The reaction [C6H6N]* + Hf(MeCp)2Me2 → Me* + [C6H6N]Hf(MeCp)2Me (Hf(MeCp)2Me2 = dimethylbis(methylcyclopentadienyl)hafnium) at a full inhibitor layer of aniline (bound by aniline → C6H6N* + ½ H2; 5.4 per nm²) on clean (111) surface of copper (1.48 nm² cell) was studied in r2SCAN+rVV10 (remark: a surface atom is drawn up, over an unknown barrier; an inhibitor lifts off the surface, over an unknown barrier; an unconfirmed saddle), where its transition-state Bader charge of the reacting Cu atom equals 0.36 e, its transition-state Bader charge of the reacting N atom equals -1.23 e, its transition-state Bader charge of the reacting Hf atom equals 2.09 e and its transition-state Bader charge of the reacting C atom equals -0.29 e.